GGA-PBEsol gives Zr4BN3 in Pm-3m (at 2 GPa) a computed band gap of 0.00 eV.
HISS predicts that TaNb2MoCo8 in P3m1 (at 10 GPa) (remark: doubtful: the cell isn't fully relaxed) has a computed band gap of 0.00 eV.
vdW-DF-C09 predicts that the Na-Ba-Hg-Bi compound NaBaHgBi in F4̄3m (+0.5% biaxial strain parallel to (111)) has a computed band gap of 0.63 eV.
r²SCAN gives the Ti-Ni-Cu-Al compound TiNiCuAl in P3̄m1 a computed band gap of 0.00 eV.
HSE06+D3 gives HfSe2I2 in P-1 a computed band gap of 2.08 eV.
LC-ωPBE predicts that Cs2AuI3Br2 in P-1 has a computed band gap of 4.36 eV.
rMGGAC gives C₂H₆P₁₀S₂ in P1̄ a computed band gap of 0.00 eV.
LDA+U predicts that C₂H₄N₂NiSe₄ in P2₁/c has a computed band gap of 1.65 eV.
AM05 gives ZrTaMo4 in Cmmm a computed band gap of 0.00 eV.
GGA-PBEsol gives Al₂GeS in I4̄2d (under an applied pressure of 4 GPa) a computed band gap of 0.94 eV.
optPBE-vdW gives the titanium cobalt phosphide TiCo₂P₂ in I4/mmm a computed band gap of 0.00 eV.
GGA-PBEsol gives ordered MgSi₀.₅Ge₀.₅O₃ in P1 (+1.5% axial strain in the [001] direction) (remark: doubtful: it relaxed to a cell whose proportions differ from the given one's by over 8%) a computed band gap of 0.74 eV.